Computed values

formula  symmetry  system  functional  remark  result
one Al atom on defect-free freestanding single-layer GaS  -  -  rev-vdW-DF2 on r²SCAN+rVV10 geometries  the same calculation in r2SCAN+rVV10 missed its lab check  depth of the deepest binding site below the free-atom energy (positive if bound) 1.00 eV; transition-state energy relative to the isolated atom, for passage through the sheet 0.62 eV
single Rh atom on freestanding pristine monolayer MoTe2 in the 1H phase  -  -  rev-vdW-DF2 on r²SCAN+rVV10 geometries  the same calculation in r2SCAN+rVV10 missed its lab check  depth of the deepest binding site below the free-atom energy (positive if bound) 4.33 eV; transition-state energy relative to the isolated atom, for passage through the sheet -2.58 eV
cubic molybdenum  Im-3m, No. 229  substitutional-interstitial Ti-O pair (Ti on the Mo site), 108-site supercell, 1.94 Å apart, sharing 2 host neighbours, O beside 3 Mo  r2SCAN  not checked against measurements  binding energy of the complex (positive if association is favoured) 0.648 eV
single Sb adatom on a free-standing pristine 1T-TiS2 monolayer  -  -  rev-vdW-DF2 on r²SCAN+rVV10 geometries  the same calculation in r2SCAN+rVV10 missed its lab check  depth of the deepest binding site below the free-atom energy (positive if bound) 1.89 eV; transition-state energy relative to the isolated atom, for passage through the sheet 1.22 eV
one Cs atom on free-standing pristine monolayer 1H-NbS2  -  -  RPBE on rev-vdW-DF2 geometries  the same calculation in r2SCAN+rVV10 missed its lab check  depth of the deepest binding site below the free-atom energy (positive if bound) 3.30 eV; transition-state energy relative to the isolated atom, for passage through the sheet 11.19 eV
isolated Cr atom on substrate-free 1H-MoS2 single layer with a through-thickness S divacancy, one S atom missing from each face at the same lateral site  -  -  r²SCAN+rVV10  this method missed its lab check  depth of the deepest binding site below the free-atom energy (positive if bound) 2.67 eV; most favorable site energy measured from bulk chromium 1.08 eV; most favourable site energy, adatom on the perfect sheet taken as zero -1.30 eV
one Ag adatom on a free-standing one-layer h-BN sheet with a single B vacancy whose 3 rim atoms are O in place of the host atoms  -  -  rev-vdW-DF2 on r²SCAN+rVV10 geometries  the same calculation in r2SCAN+rVV10 missed its lab check  depth of the deepest binding site below the free-atom energy (positive if bound) 0.20 eV; transition-state energy relative to the isolated atom, for passage through the sheet 3.43 eV; most favourable site energy, adatom on the perfect sheet taken as zero -0.02 eV; energy at the through-sheet saddle point with respect to an adatom on the defect-free sheet 3.60 eV
tetragonal copper dialuminide  I4/mcm, No. 140  substitutional-interstitial Ti-C pair (Ti on the Al site), θ phase structure, 96-site supercell, 1.94 Å apart, sharing 1 host neighbour, C beside 3 Al  PBEsol on rescaled r²SCAN geometries  not checked against measurements; the interaction reaches far, so further shells and periodic images may matter; may not be converged with the k-mesh  binding energy of the complex (positive if association is favoured) 0.131 eV